1. Si host + 1 F + 1 Sn − 3 Si (q = −1, config. 971933): PBEsol energy from the start -1.41 eV